Computed values

* OV (P4/nmm), (100) surface plane, film thickness 4.2 Å: WC N(E) within ~0.2 eV of E_F 1.030 states/eV per atom
* GaZr2 (P6_3/mmc), (10-10) surface plane, film thickness 8.3 Å: DFT-r2SCAN (remark: doubtful) N(E) within ~0.2 eV of E_F 1.287 states/eV per atom
* MoPt4W, (110) film, film thickness ~8 Å: HSE12s N(E) within ~0.2 eV of E_F 0.619 states/eV per atom
* BaCa4Sr8 (I4/m), (100) surface plane, film thickness 14.8 Å: HSE03 N(E) within ~0.2 eV of E_F 1.216 states/eV per atom
* AuNiPdTi (I-4m2), (100) surface plane, film thickness 7.7 Å: DFT-PBEsol N(E) within ~0.2 eV of E_F 0.933 states/eV per atom
* Ba5CaMg4 (P4/mmm): DFT-r2SCAN N(E) within ~0.2 eV of E_F 1.036 states/eV per atom
* AuCaLaPd (F-43m), (110) surface plane, film thickness 12.7 Å: rMS-RPBEl (remark: doubtful) N(E) within ~0.2 eV of E_F 0.725 states/eV per atom
* Co5GeSi4 (P4/m): BEEF-vdW N(E) within ~0.2 eV of E_F 0.661 states/eV per atom
* In2MgP2 (P6_3/mmc), (10-10) surface plane, film thickness 6.8 Å: DFT-PBEsol N(E) within ~0.2 eV of E_F 0.803 states/eV per atom
* CaCo2P2 (I4/mmm), (100) surface plane, film thickness 7.6 Å: r²SCAN+rVV10 N(E) within ~0.2 eV of E_F 0.480 states/eV per atom, maximum local spin moment 0.000 μ_B
* CuNbPt, (11-20) film, film thickness ~9 Å: DFT (LDA) N(E) within ~0.2 eV of E_F 0.918 states/eV per atom
* Nb3In (P4/mmm), (110) surface, 7.2 Å film: optB86b-vdW N(E) within ~0.2 eV of E_F 1.094 states/eV per atom